N on O's site with added F near the interface of amorphous Al2O3 on amorphous InGaZnO4, 6.5 Å into the amorphous InGaZnO4 from interface 1
functional: r2SCAN meta-GGA
remark: one site in one model; includes a wider rearrangement of the stack; an unsure charge correction; its depth differs with its charge; not checked against measurements
binding energy (positive if bound) relative to interstitial F 6.3 Å into the amorphous InGaZnO₄, Fermi level at the VBM of amorphous InGaZnO₄: 1.68 eV